Computed values

| Formula | Symmetry | Method | K_0 [GPa] | expt. |
|---|---|---|---|---|
| Hf2TiVN2 | Pm | SevenNet-l3i5 (machine-learned potential) | 202 | - |
| Sr6Te3S2Se | C2 | PET-OMAD-S (machine-learned potential) | 41 | - |
| Ba2TaNbO6 | Fm-3m | r2SCAN | 188 | - |
| SrZn3O4 | Pm-3m | vdW-DF-C09 | 143 | - |
| Mg2TaPt3 | P4/mmm | MACE-MPA-0 (machine-learned potential) | 150 | - |
| TaNbW2BC | P1 | PBEsol | 273 | - |
| CsInW2O8 | P-3m1 | PET-OMat-S (machine-learned potential) | 26 | - |
| CaSnTe2 | P4/mmm | SOGGA11 | 47 | - |
| NbRuAs | F-43m | PBEsol | 202 | - |
| YRh3Al2 | P6/mmm | HSE06 | 157 | - |
| Pb2ZnSe2Te | P-3m1 | PBEsol | 56 | - |
| KNa2Au3SbAs | R3m | PET-OMAD-S (machine-learned potential) | 31 | - |
| Sc4Te7Se | Cm | PBEsol | 60 | - |
| MoRh6Al | P4/mmm | PET-OMAD-S (machine-learned potential) | 252 | - |
| Li2O | Fm-3m | LDA | 94 | bulk modulus = 90 GPa (anti-fluorite) |
| Y6P3Te2S | C2/m | PET-OMAD-S (machine-learned potential) | 77 | - |